Relaxed structures from a DFT study of N on As's site at the Ga core of the perfect 60° dislocation in GaAs (F-43m)

They can include metastable forms and reference structures, such as a clean host or a free molecule. Learned potentials proposed many of the starting structures, and made any amorphous part.

The defect in the dipole's cell (As287Ga288N), relaxed in r2SCAN:
576
Lattice="18.9511 -19.7375 -0.8986 22.6495 19.7375 0.508 0 0 16.0337" pbc="T T T"
As 23.008 -3.706 0.018
Ga 18.337 -2.879 0.002
Ga 25.304 -2.861 0.028
Ga 23.184 -6.165 0.143
As 16.102 -3.754 0.088
As 30.302 -3.328 0.121
As 20.644 -16.859 0.21
Ga 23.026 -16.021 0.207
As 23.192 -13.551 0.236
As 25.612 -10.257 0.231
Ga 20.928 -9.449 0.222
As 20.877 -6.989 0.163
As 27.966 -6.884 0.206
Ga 16.268 -6.196 0.224
Ga 30.291 -5.913 0.248
Ga 16.107 -16.039 0.263
As 16.268 -13.586 0.324
Ga 25.556 -12.754 0.251
Ga 18.575 -12.742 0.263
As 18.623 -10.286 0.265
Ga 27.956 -9.414 0.268
Ga 14.067 -9.486 0.385
As 14.013 -7.062 0.389
Ga 11.647 -3.021 0.416
As 11.141 -0.645 0.386
As 11.784 -10.297 0.509
Ga 32.833 -2.727 0.498
Ga 9.476 -6.375 0.619
As 7.164 -7.059 0.723
As 9.473 -3.991 0.744
As 40.423 -0.439 0.663
As 33.439 -0.31 0.715
Ga 35.87 0.446 0.681
As 36.439 2.862 0.833
Ga 5.171 -2.859 0.876
Ga 1.196 0.441 1.048
Ga 32.12 3.959 1.007
Ga 34.439 7.034 0.958
As 5.711 -0.441 1.073
Ga 8.138 0.332 1.069
As 8.824 2.748 1.14
As 29.887 3.108 1.149
As 32.128 6.348 1.056
Ga 27.57 7.054 1.229
Ga 29.817 10.269 1.159
Ga 11.36 3.457 1.268
As 11.317 6.013 1.252
As 25.333 6.142 1.334
Ga 13.652 6.937 1.328
As 13.656 9.464 1.274
As 27.527 9.478 1.251
Ga 16.003 10.282 1.349
Ga 25.334 13.584 1.34
Ga 25.48 3.681 1.379
As 18.409 6.155 1.41
Ga 20.716 6.98 1.404
As 20.673 9.442 1.377
Ga 22.979 10.273 1.351
As 23.031 12.731 1.38
As 16.061 12.77 1.353
Ga 18.424 13.559 1.397
As 25.504 16.037 1.419
As 16.257 2.839 1.467
As 23.226 2.855 1.5
Ga 18.561 3.689 1.495
As 18.617 16.022 1.457
Ga 20.993 16.86 1.466
As 14.451 -0.541 1.551
As 21.408 -0.435 1.742
As 28.285 -0.372 1.687
Ga 16.681 0.389 1.674
Ga 23.678 0.427 1.719
As 19.522 -3.712 2.029
Ga 21.798 -2.878 1.993
As 26.615 -3.645 2.062
Ga 14.935 -2.928 2.075
Ga 28.972 -2.757 2.108
Ga 30.263 0.897 2.06
Ga 19.53 -16.023 2.219
Ga 22.038 -12.731 2.24
As 22.093 -10.265 2.228
Ga 24.424 -9.446 2.226
As 17.424 -7.012 2.227
As 24.391 -6.971 2.163
Ga 19.703 -6.167 2.16
Ga 26.716 -6.121 2.188
As 17.189 -16.885 2.253
As 19.707 -13.564 2.26
Ga 15.179 -12.731 2.345
As 29.118 -10.3 2.292
Ga 17.484 -9.459 2.276
As 31.467 -6.847 2.291
As 15.2 -10.296 2.374
Ga 12.873 -6.266 2.411
As 12.752 -3.852 2.4
Ga 10.641 -9.525 2.537
Ga 33.85 -6.109 2.452
As 34.005 -3.628 2.497
As 10.616 -7.126 2.597
Ga 36.441 -2.861 2.565
As 36.946 -0.43 2.672
Ga 39.337 0.419 2.67
Ga 6.077 -6.213 2.752
Ga 8.463 -3.097 2.791
Ga 32.557 0.728 2.795
As 6.161 -3.78 2.854
Ga 35.454 3.786 2.863
As 35.537 6.208 2.942
As 2.271 -0.417 3.045
As 33.163 3.083 2.979
As 9.054 -0.728 3.095
Ga 4.65 0.436 3.075
As 5.205 2.866 3.107
Ga 7.654 3.626 3.138
Ga 30.998 7.11 3.085
As 30.967 9.512 3.143
Ga 28.762 3.905 3.172
As 7.761 6.121 3.162
As 28.72 6.309 3.227
Ga 10.14 6.903 3.233
As 12.672 2.71 3.312
Ga 24.179 6.979 3.347
As 24.123 9.434 3.341
Ga 12.483 10.349 3.252
Ga 26.4 10.295 3.273
As 26.429 12.732 3.325
Ga 13.153 0.238 3.434
As 26.605 2.902 3.422
Ga 14.993 3.643 3.427
As 14.88 6.132 3.357
As 21.892 6.155 3.411
Ga 17.21 6.971 3.4
As 17.18 9.449 3.362
Ga 19.512 10.263 3.381
As 19.573 12.729 3.398
Ga 21.904 13.558 3.394
Ga 24.433 16.886 3.439
As 19.779 2.858 3.522
Ga 22.055 3.7 3.493
As 22.097 16.018 3.459
As 17.921 -0.44 3.721
Ga 20.188 0.412 3.71
Ga 27.059 0.491 3.684
As 24.841 -0.437 3.784
As 23.022 -3.706 4.024
Ga 18.34 -2.877 4.011
Ga 25.33 -2.874 4.024
As 16.104 -3.75 4.097
As 20.641 -16.86 4.215
Ga 23.023 -16.024 4.214
As 23.188 -13.556 4.244
As 25.607 -10.269 4.24
Ga 20.928 -9.45 4.231
As 20.876 -6.989 4.172
As 27.959 -6.91 4.214
Ga 16.271 -6.192 4.232
Ga 23.182 -6.169 4.151
As 30.337 -3.424 4.197
Ga 16.12 -16.037 4.275
As 16.275 -13.583 4.334
Ga 25.553 -12.761 4.261
Ga 18.579 -12.741 4.274
As 18.624 -10.284 4.275
Ga 27.953 -9.429 4.28
Ga 30.3 -5.977 4.28
Ga 14.072 -9.48 4.394
As 14.015 -7.057 4.398
Ga 11.647 -3.018 4.425
As 11.142 -0.642 4.398
As 11.788 -10.289 4.519
Ga 32.875 -2.739 4.501
Ga 9.477 -6.371 4.629
As 7.165 -7.053 4.733
As 40.419 -0.437 4.665
As 33.504 -0.32 4.745
Ga 35.912 0.444 4.7
As 9.474 -3.988 4.754
As 36.458 2.867 4.845
Ga 5.171 -2.86 4.884
Ga 32.137 3.97 5.016
Ga 34.446 7.043 4.968
As 5.71 -0.442 5.082
Ga 8.138 0.331 5.077
Ga 1.193 0.441 5.052
As 8.823 2.748 5.148
As 32.133 6.358 5.068
As 29.903 3.11 5.158
Ga 27.567 7.072 5.25
Ga 29.817 10.277 5.171
Ga 11.359 3.459 5.276
As 11.315 6.013 5.259
Ga 13.65 6.938 5.335
As 13.653 9.464 5.28
As 27.526 9.492 5.266
Ga 25.334 13.582 5.346
Ga 25.453 3.731 5.427
As 18.412 6.154 5.418
As 25.323 6.176 5.362
Ga 20.72 6.979 5.413
As 20.674 9.441 5.385
Ga 16.002 10.279 5.357
Ga 22.983 10.264 5.357
As 23.032 12.725 5.387
As 16.062 12.766 5.36
Ga 18.424 13.558 5.404
As 25.503 16.036 5.427
As 16.262 2.841 5.476
As 23.218 2.857 5.52
Ga 18.568 3.687 5.504
As 18.618 16.022 5.462
Ga 20.994 16.862 5.472
As 14.463 -0.537 5.559
Ga 16.697 0.392 5.683
As 21.383 -0.44 5.767
As 28.273 -0.351 5.806
Ga 23.641 0.423 5.752
As 19.526 -3.713 6.036
Ga 21.803 -2.882 5.999
As 26.609 -3.651 6.075
Ga 14.937 -2.926 6.083
Ga 28.953 -2.759 6.131
Ga 30.274 0.904 6.081
Ga 19.536 -16.023 6.23
Ga 22.039 -12.732 6.25
As 22.094 -10.266 6.238
Ga 24.423 -9.449 6.234
As 17.423 -7.012 6.237
As 24.391 -6.973 6.171
Ga 19.701 -6.168 6.169
Ga 26.717 -6.13 6.195
As 17.2 -16.885 6.266
As 19.71 -13.564 6.271
As 29.117 -10.308 6.304
Ga 17.485 -9.458 6.285
As 31.474 -6.874 6.318
Ga 15.183 -12.73 6.354
As 15.202 -10.295 6.383
Ga 12.875 -6.264 6.42
As 12.754 -3.85 6.409
Ga 10.642 -9.522 6.547
Ga 33.854 -6.119 6.462
As 34.016 -3.636 6.511
As 10.617 -7.123 6.606
Ga 36.452 -2.864 6.576
As 36.974 -0.434 6.69
Ga 39.354 0.419 6.683
Ga 6.077 -6.212 6.763
Ga 8.462 -3.096 6.801
Ga 32.576 0.73 6.791
As 6.16 -3.779 6.864
Ga 35.463 3.789 6.87
As 33.172 3.086 6.987
As 35.541 6.211 6.951
As 9.051 -0.727 7.104
As 2.265 -0.416 7.053
Ga 4.647 0.436 7.083
As 5.202 2.865 7.115
Ga 7.652 3.624 7.147
Ga 30.998 7.114 7.096
Ga 28.766 3.901 7.181
As 7.76 6.117 7.171
As 28.721 6.308 7.237
Ga 10.138 6.899 7.243
As 30.968 9.515 7.154
As 12.671 2.712 7.319
Ga 12.486 10.333 7.269
Ga 26.397 10.302 7.287
As 26.428 12.738 7.336
Ga 13.153 0.239 7.438
As 26.605 2.908 7.447
Ga 14.991 3.647 7.435
As 14.877 6.137 7.366
As 21.89 6.157 7.426
Ga 17.209 6.971 7.408
Ga 24.173 6.989 7.377
As 17.179 9.449 7.371
As 24.12 9.442 7.359
Ga 19.511 10.264 7.389
As 19.57 12.73 7.407
Ga 21.902 13.559 7.4
Ga 24.431 16.887 7.447
As 19.778 2.857 7.539
Ga 22.052 3.702 7.512
As 22.095 16.019 7.467
As 17.925 -0.439 7.741
Ga 20.193 0.413 7.742
As 24.839 -0.436 7.813
Ga 27.052 0.503 7.799
As 23.022 -3.705 8.033
Ga 18.341 -2.877 8.018
Ga 25.33 -2.873 8.042
As 16.105 -3.751 8.104
As 20.642 -16.86 8.228
Ga 23.024 -16.024 8.224
As 25.608 -10.268 8.249
Ga 20.928 -9.45 8.24
As 20.876 -6.989 8.181
As 27.959 -6.908 8.225
Ga 16.271 -6.192 8.241
Ga 23.182 -6.168 8.159
As 30.337 -3.42 8.205
Ga 16.124 -16.037 8.284
As 16.276 -13.583 8.344
As 23.19 -13.556 8.254
Ga 25.554 -12.76 8.27
Ga 18.58 -12.74 8.283
As 18.624 -10.284 8.285
Ga 27.952 -9.427 8.289
Ga 30.298 -5.972 8.291
Ga 14.071 -9.481 8.403
As 14.015 -7.058 8.407
Ga 11.647 -3.018 8.434
As 11.143 -0.642 8.402
As 11.787 -10.292 8.528
Ga 32.878 -2.739 8.507
Ga 9.477 -6.373 8.638
As 7.164 -7.056 8.743
As 40.421 -0.438 8.683
As 33.517 -0.325 8.741
Ga 35.921 0.442 8.706
As 9.473 -3.989 8.762
Ga 5.17 -2.858 8.893
As 36.462 2.866 8.853
Ga 32.133 3.966 9.021
Ga 34.444 7.04 8.976
As 5.709 -0.44 9.09
Ga 8.137 0.332 9.086
Ga 1.195 0.44 9.066
As 32.131 6.354 9.076
As 8.823 2.748 9.157
As 29.898 3.106 9.171
Ga 29.817 10.273 9.182
Ga 11.359 3.459 9.285
As 11.315 6.014 9.27
Ga 13.65 6.941 9.35
Ga 27.562 7.07 9.258
As 13.651 9.47 9.302
As 27.524 9.49 9.275
As 18.407 6.155 9.427
As 25.325 6.161 9.382
Ga 20.715 6.981 9.423
As 20.671 9.443 9.394
Ga 16.002 10.28 9.369
Ga 22.977 10.276 9.367
As 23.029 12.734 9.396
As 16.06 12.767 9.375
Ga 18.423 13.559 9.416
Ga 25.333 13.586 9.357
As 25.502 16.039 9.436
As 16.256 2.84 9.483
As 23.224 2.858 9.539
Ga 18.56 3.689 9.513
Ga 25.47 3.705 9.468
As 18.617 16.023 9.478
Ga 20.994 16.861 9.484
As 14.452 -0.542 9.565
Ga 16.681 0.389 9.688
As 21.417 -0.43 9.799
Ga 23.691 0.434 9.797
As 28.274 -0.343 9.941
As 19.524 -3.711 10.043
Ga 21.799 -2.876 10.005
As 26.614 -3.636 10.089
Ga 14.934 -2.93 10.091
Ga 28.969 -2.738 10.143
Ga 30.284 0.909 10.106
Ga 19.533 -16.023 10.241
As 22.095 -10.264 10.247
Ga 24.425 -9.444 10.242
As 17.425 -7.012 10.246
As 24.392 -6.967 10.179
Ga 19.703 -6.166 10.178
Ga 26.715 -6.113 10.199
As 17.194 -16.885 10.279
As 19.709 -13.564 10.281
Ga 22.04 -12.73 10.259
As 29.118 -10.297 10.315
Ga 17.485 -9.459 10.294
As 31.46 -6.829 10.35
Ga 15.18 -12.731 10.363
As 15.2 -10.297 10.392
Ga 12.871 -6.269 10.429
As 12.752 -3.854 10.417
Ga 33.851 -6.108 10.476
As 34.004 -3.627 10.528
Ga 10.638 -9.529 10.556
As 10.615 -7.13 10.615
Ga 36.444 -2.86 10.59
As 36.957 -0.43 10.711
Ga 39.344 0.419 10.698
Ga 6.076 -6.211 10.77
Ga 8.462 -3.096 10.809
Ga 32.588 0.722 10.778
As 6.159 -3.778 10.872
Ga 35.463 3.787 10.876
As 33.175 3.074 10.985
As 35.538 6.207 10.959
As 9.051 -0.728 11.112
As 2.27 -0.416 11.064
Ga 4.65 0.437 11.093
As 5.205 2.867 11.125
Ga 30.993 7.099 11.105
Ga 7.654 3.627 11.156
Ga 28.732 3.894 11.191
As 7.761 6.122 11.181
As 28.714 6.3 11.243
As 30.965 9.503 11.164
As 12.67 2.71 11.328
Ga 10.14 6.904 11.254
Ga 26.396 10.301 11.295
Ga 12.48 10.358 11.289
As 26.427 12.738 11.344
Ga 13.15 0.237 11.448
Ga 14.99 3.643 11.444
As 14.879 6.132 11.375
As 21.886 6.157 11.432
Ga 17.208 6.971 11.418
Ga 24.166 7.001 11.378
As 17.18 9.449 11.381
As 24.115 9.45 11.363
Ga 19.511 10.265 11.398
As 19.572 12.73 11.416
Ga 21.903 13.561 11.411
As 26.622 2.81 11.482
As 19.77 2.859 11.544
Ga 22.045 3.7 11.524
As 22.096 16.02 11.478
Ga 24.432 16.888 11.457
As 17.905 -0.446 11.74
Ga 20.165 0.412 11.737
As 24.925 -0.411 11.882
As 23.01 -3.7 12.036
Ga 18.335 -2.881 12.026
Ga 25.305 -2.851 12.042
As 16.1 -3.758 12.113
Ga 27.235 0.376 12.109
As 20.645 -16.859 12.236
Ga 23.026 -16.021 12.233
Ga 20.93 -9.447 12.249
As 20.88 -6.986 12.191
As 27.96 -6.883 12.231
Ga 16.264 -6.201 12.25
Ga 23.187 -6.16 12.168
Ga 16.114 -16.038 12.298
As 23.193 -13.551 12.262
Ga 25.557 -12.753 12.28
Ga 18.578 -12.741 12.293
As 18.625 -10.284 12.293
As 25.612 -10.256 12.258
Ga 27.956 -9.415 12.301
Ga 30.275 -5.908 12.332
As 30.289 -3.287 12.261
As 16.272 -13.585 12.353
Ga 14.058 -9.497 12.411
As 14.008 -7.071 12.415
Ga 11.647 -3.02 12.442
As 11.141 -0.644 12.411
As 11.772 -10.318 12.535
Ga 32.862 -2.71 12.519
Ga 9.476 -6.373 12.646
As 7.164 -7.055 12.75
As 40.422 -0.438 12.692
Ga 35.896 0.448 12.729
As 9.473 -3.99 12.77
As 33.476 -0.305 12.763
Ga 5.171 -2.859 12.902
As 36.447 2.865 12.866
Ga 32.089 3.887 13.02
Ga 34.416 7.008 12.984
As 5.71 -0.441 13.099
Ga 8.138 0.332 13.094
Ga 1.196 0.442 13.074
As 29.852 2.985 13.144
As 32.103 6.292 13.08
As 8.824 2.748 13.165
Ga 29.816 10.274 13.188
Ga 11.359 3.457 13.293
As 11.316 6.013 13.278
Ga 27.562 7.068 13.263
As 13.656 9.465 13.304
As 27.524 9.488 13.282
Ga 25.467 3.733 13.421
As 18.407 6.155 13.436
As 25.316 6.177 13.375
Ga 13.651 6.937 13.354
Ga 20.715 6.982 13.431
As 20.671 9.443 13.403
Ga 16.003 10.282 13.376
Ga 22.978 10.275 13.377
As 23.03 12.732 13.406
As 16.062 12.77 13.382
Ga 18.425 13.559 13.423
Ga 25.333 13.585 13.365
As 25.504 16.038 13.445
As 16.254 2.839 13.492
As 23.224 2.857 13.537
Ga 18.557 3.688 13.522
As 18.616 16.023 13.487
Ga 20.993 16.861 13.493
As 14.451 -0.542 13.575
Ga 16.681 0.389 13.698
As 21.361 -0.443 13.783
Ga 23.615 0.412 13.776
N 28.276 -0.268 13.879
Ga 21.791 -2.882 14.014
As 19.517 -3.719 14.053
As 26.607 -3.544 14.084
Ga 14.934 -2.93 14.099
Ga 28.809 -2.34 14.071
Ga 29.977 0.691 14.051
Ga 19.536 -16.019 14.248
As 24.42 -6.925 14.188
Ga 19.696 -6.174 14.185
Ga 26.759 -6.062 14.213
As 17.197 -16.884 14.285
As 19.714 -13.558 14.288
Ga 22.047 -12.719 14.267
As 29.12 -10.3 14.32
As 22.107 -10.248 14.255
Ga 17.475 -9.469 14.301
Ga 24.441 -9.416 14.251
As 17.418 -7.02 14.253
As 31.472 -6.849 14.333
Ga 15.158 -12.752 14.369
As 15.189 -10.313 14.399
Ga 12.87 -6.27 14.436
As 12.752 -3.856 14.424
Ga 33.854 -6.099 14.478
As 33.997 -3.617 14.534
Ga 10.637 -9.531 14.561
As 10.614 -7.131 14.621
Ga 36.438 -2.862 14.596
As 36.958 -0.432 14.715
Ga 39.345 0.419 14.705
Ga 6.076 -6.212 14.778
Ga 8.462 -3.097 14.817
Ga 32.394 0.65 14.774
As 6.16 -3.779 14.88
Ga 35.4 3.741 14.885
As 33.092 3.006 15.004
As 35.511 6.173 14.966
As 9.051 -0.728 15.121
As 2.27 -0.416 15.072
Ga 4.65 0.437 15.101
As 5.206 2.866 15.133
Ga 30.994 7.095 15.104
Ga 7.655 3.626 15.164
Ga 28.766 3.868 15.169
As 7.762 6.121 15.188
As 28.721 6.28 15.239
As 30.965 9.499 15.166
As 12.67 2.71 15.337
Ga 10.141 6.903 15.261
Ga 12.485 10.346 15.284
Ga 26.397 10.3 15.302
As 26.627 2.827 15.393
As 14.879 6.132 15.382
As 21.887 6.157 15.439
Ga 17.209 6.971 15.426
Ga 24.17 6.994 15.385
As 17.181 9.449 15.389
As 24.118 9.445 15.373
Ga 19.511 10.264 15.407
As 19.572 12.73 15.424
As 26.428 12.736 15.352
Ga 21.903 13.56 15.42
Ga 13.151 0.237 15.457
Ga 27.174 0.371 15.481
Ga 14.99 3.643 15.452
Ga 22.046 3.702 15.517
As 22.097 16.019 15.485
Ga 24.433 16.887 15.465
As 19.771 2.858 15.551
Ga 20.166 0.412 15.748
As 17.905 -0.444 15.753
As 24.891 -0.432 15.772
